First-principles data

According to r2SCAN shifted to the HSE06 gap with spin–orbit coupling, CdTl2Br2Cl2 [Ama2] has a direct absorption edge (α = 1 μm⁻¹) of 3.72 eV, a calculated absorption onset energy minus bandgap of 0.42 eV, a direct absorption edge (α = 10 μm⁻¹) of 4.17 eV, a direct absorption coefficient at 589 nm of 0.00 per μm and an ideal solar cell efficiency η (thickness L = 0.5 μm, direct absorption) of 0.9 %.